We ran TM on NbK3Se2Te2 in Fmm2 and found that its harmonic average of the effective mass of holes over crystal directions is 0.805 mₑ.
When Ba2NiF6 in P-3m1 is calculated with HSE, the computed band gap is 6.5 eV.
When CeSi2 in I41/amd is calculated with HSE, the mean atomic volume is 19 Å³ per atom.
When CaBaNH in P63mc is calculated with r²SCAN, the mean atomic volume is 19 Å³ per atom.
We ran MACE-MPA-0 (machine-learned potential) on MnCo4Pt in P2/m (+4.5% uniaxial strain along [100]) and found that its E_strained − E_unstrained is 20.18 meV/atom and its uniaxial tensile stress (negative in compression) is 11.13 GPa.
We ran PET-OMat-S (machine-learned potential) on Ni5PdPtFe in P4/mmm and found that its mean atomic volume is 12 Å³ per atom.
We ran LDA on Se2S in P21 (at 2 GPa) (remark: doubtful) and found that its mean atomic volume is 21 Å³ per atom.
We ran GGA-PBEsol on VCr5Sn2 in P-4m2 and found that its near-Fermi-level density of states (DOS, window half-width ≈ 0.2 eV) is 0.871 states/eV per atom.
We ran GGA-PBEsol on VHf2NbO8 in Cmm2 and found that its near-Fermi-level density of states (DOS, window half-width ≈ 0.4 eV) is 0.322 states/eV per atom, its spin polarisation near the Fermi level is 96.59 % and its largest single-site spin moment (m_max) is 1.675 μB.
We ran r²SCAN on NiZnO2 in R3m (spins up-down-up-down) and found that its magnetic moment is 0.0 μ_B/atom.
When Hg2Mg3S5 in I-4m2 (on the lattice of Mg3Hg2Se5) is calculated with mTASK, the conduction-band effective mass is 0.40 mₑ.
We ran HSE on chalcopyrite AlCuTe2 and found that its mean atomic volume is 28 Å³ per atom.
When Nb2ScO6 in P-1 is calculated with r²SCAN, the theoretical density is 5.071 g/cm3, the average nearest-neighbor distance ⟨d_NN⟩ is 1.999 Å, the lattice parameter a is 4.791 Å, the b is 5.720 Å and the unit-cell edge length c is 7.838 Å.
When Pb4SSeTe2 in Fmmm is calculated with GGA-PBEsol, the mean atomic volume is 30 Å³ per atom.
When AuIn3Ag8 in R3m is calculated with r²SCAN, the theoretical density is 9.839 g/cm3, the average nearest-neighbor distance ⟨d_NN⟩ is 2.859 Å and the ⟨d_NN⟩ (Au site, 16-fold coordination) is 3.225 Å.
When Al3GaP3As in Pm is calculated with HSE, the lattice parameter a is 6.760 Å, the b is 3.904 Å, the unit-cell edge length c is 6.761 Å, the theoretical density is 3.144 g/cm3, the average nearest-neighbor distance ⟨d_NN⟩ is 2.377 Å and the interaxial angle β in the conventional cell is 109.5 deg.
When L12 GaFe3 (+1% uniaxial strain along [110]) is calculated with HSE, the magnetic moment is 2.0 μ_B/atom.
We ran GGA-PBEsol on SnMg4Se2Te3 in R3m and found that its formation enthalpy is -0.8 eV per atom.
When SnW2S6 in P3m1 is calculated with r2SCAN+D3(BJ), the mean atomic volume is 19 Å³ per atom.
We ran M08-SO on H4CoO2Br2 in C2/m and found that its magnetic moment is 0.3 μ_B/atom.
We ran r2SCAN+D3(BJ) on Hf3S4Te2 in P3m1 and found that its formation enthalpy is -1.6 eV per atom.
When GaCoGe in P4/nmm (+2.4% biaxial strain in the (001) plane, other dimensions held) is calculated with GGA-PBEsol (remark: doubtful), the E_strained − E_unstrained is 13.31 meV/atom.
We ran r²SCAN on Cu3Co4 in I4/mmm and found that its magnetic moment is 1.0 μ_B/atom.
We ran r²SCAN on infinite-layer NiLaO2 (+2.4% uniaxial strain along [001]) and found that its average lateral strain is -0.463 %.